Calculated properties

DFT (r2SCAN) gives Fe8Co7B2 (P4/mbm, #127) a bulk elastic modulus of 199 GPa.